DFT results

[HISS] unsaturated bond on a Si atom bonded to three other Si atoms, close to the interface of SiO2 on Si(001), 0.7 Å into the Si from interface 2, total charge 0, reaction: Si• + H2 → Si-H + H (remark: one path at one site in one model; the released atom ends up bonded, not free; an end point may not be fully relaxed; the path dips below its end; the same calculation in HSE06 missed its lab check): energy change of the reaction (products minus reactants) = 0.13 eV
[HSE] O vacancy near an interface of the HfO2/SiO2/Si(001) stack, 1.1 Å into the amorphous HfO2 from interface 2, the first interface of SiO2 with HfO2, total charge 0, reaction: the O vacancy + H2 → 2 H on its cations (remark: one path at one site in one model; the start was held apart, and is no minimum; the H2 is bound to the site; not checked against measurements): energy change of the reaction (products minus reactants) = -2.48 eV